First-principles data

Crystal & Symmetry & Case & Theory & Remark & Result \\
\hline
Y2Pt6P & C2/m & - & DFT-r2SCAN & - & N(E) within ~0.4 eV of E_F 0.356 states/eV per atom \\
Hf5ZrS3 & R3, No. 146 & - & DFT-r2SCAN & - & incompressibility 137 GPa \\
LiVN2 & I-42d, No. 122 & neutral antisite vanadium on the Li sublattice, 40 atoms/cell & r²SCAN+rVV10 & - & calculated widest band gap in the vicinity of the Fermi level 1.433 eV; calculated HOMO-LUMO gap 0.000 eV \\
Hf3V2Se9Te & P3m1, No. 156 & neutral O at an interstitial site, 45 atoms/cell & BEEF-vdW & doubtful & N(E) within ~0.4 eV of E_F 0.431 states/eV per atom; spin polarisation near the Fermi level 47.86 %; net spin magnetization integrated over the cell 4.817 μ_B; largest local spin magnetic moment μ_spin 1.567 μ_B \\
HfTiMo2N4 & C2/m, No. 12 & - & HSEsol & - & N(E) within ~0.4 eV of E_F 0.303 states/eV per atom \\
rubidium metavanadate & Pbcm, No. 57 & (0 1 0) surface plane, 11.3 Å slab & PET-OMAD-S (machine-learned potential) & - & surface formation energy 0.2 J m-2 \\
Sr6In2NF & Fm-3m, No. 225 & Sn substituting for In, sublattice concentration 1/8 & r²SCAN+SOC & doubtful: it includes the strain energy of another functional's geometry & ΔE_sub -1.0 eV \\
MgHfFe4 & F-43m, No. 216 & neutral antisite Fe on the Hf sublattice, 24-atom supercell, referenced to the pure elements & SevenNet-l3i5 (machine-learned potential) & - & formation energy 1.5 eV \\
YNiZnSi2 & I-4m2, No. 119 & - & MACE-MPA-0 (machine-learned potential) & - & volume per atom 16 Å³ per atom \\
Mn4AlFeCo2C8 & C2, No. 5 & - & DFT-PBEsol & - & formation energy 0.4 eV per atom \\
Ba8Au2P & C2/m, No. 12 & (1 0 0) surface plane, 6.6 Å slab & DFT-PBEsol & - & work function 2.5 eV \\
NbCoCuIn & F-43m & (110) surface, 8.7 Å film & SCAN+rVV10 & - & work function 4.6 eV \\
Na2BeS2 & C2/c, No. 15 & O substituting for S, sublattice concentration 1/12 & HSEsol & - & calculated widest band gap in the vicinity of the Fermi level 4.128 eV; calculated HOMO-LUMO gap 4.128 eV \\
Pt2GeSi2 & P21/m & - & DFT-PBEsol & - & incompressibility 146 GPa \\
Fe3Ni5 & R3m, No. 160 & (11-20) surface plane, 6.2 Å slab & DFT-PBEsol & - & work function 4.4 eV \\
MgPSe3 & R-3, No. 148 & freestanding sheet, 2L & HSEsol & - & calculated energy band gap 3.0 eV \\
MnAl3 & I4/mmm, No. 139 & - & HISS & - & N(E) within ~0.4 eV of E_F 0.329 states/eV per atom; spin polarisation near the Fermi level -3.97 %; largest local spin magnetic moment μ_spin 3.773 μ_B \\
ScAu8Ga2 & C2/m & (001) surface, 6.5 Å film & DFT-r2SCAN & - & N(E) within ~0.2 eV of E_F 0.353 states/eV per atom \\
Sc3AsTe & P21/m, No. 11 & (1 0 0) surface plane, 12.8 Å slab & DFT-r2SCAN & - & average nearest-neighbour interatomic distance 2.777 Å; film thickness (nucleus to nucleus) 11.86 Å; minimum distance between any two atoms 2.674 Å \\
Zr2Nb2C3 & R-3m, No. 166 & - & OFR2 & - & N(E) within ~0.2 eV of E_F 0.549 states/eV per atom \\
CaHf4S8 & R-3m & Nb substituting for Hf (site 1 of 2), 1 in 8 & DFT-r2SCAN & - & N(E) within ~0.4 eV of E_F 0.323 states/eV per atom \\
Zr4CN3 & P4/mmm & (110) surface, 9.2 Å film & r²SCAN+D3(BJ) & - & N(E) within ~0.2 eV of E_F 0.274 states/eV per atom \\
BaInAlTe4 & P4/nbm, No. 125 & - & DFT-PBEsol & - & hole conductivity effective mass (directional harmonic mean) 0.729 m_e \\
LaPt5Sb & P-1, No. 2 & neutral Pt vacancy defect (11-fold site), 42-atom supercell, referenced to the pure elements & optPBE-vdW & doubtful: it includes the strain energy of another functional's geometry & formation energy 1.2 eV \\
Cd2SeTe & Cm, No. 8 & neutral Cd self-interstitial, 32-atom supercell, referenced to the pure elements & DFT (LDA) & doubtful: it includes the strain energy of another functional's geometry & formation energy 1.3 eV \\
Ge3Si11 & Cm, No. 8 & - & AM05 & doubtful: it includes the strain energy of another functional's geometry & formation energy 0.0 eV per atom \\
MnFeZnAl & Pmmm, No. 47 & - & PBEsol+DMFT & - & largest lasting magnetic moment of any d shell in the paramagnetic regime 2.932 μ_B; largest equal-time local magnetic moment of any d shell 3.212 μ_B \\
sodium lithium carbonate & P63/mmc, No. 194 & - & SevenNet-l3i5+D3(BJ) (machine-learned potential) & - & formation energy -1.7 eV per atom \\
Ba4Cu4P2SbAs & Imm2, No. 44 & - & DFT-PBEsol & - & formation energy -0.7 eV per atom \\
Zr3Ti3CoSe2 & P-62m & - & WC & - & N(E) within ~0.4 eV of E_F 0.858 states/eV per atom \\
In2Ga2PSb3 & P3m1, No. 156 & (11-20) surface plane, 10.8 Å slab & HISS+SOC & - & calculated energy band gap 1.4 eV \\
Sr2ZrAlO6 & Fm-3m & - & HSE12s & - & N(E) within ~0.4 eV of E_F 0.376 states/eV per atom \\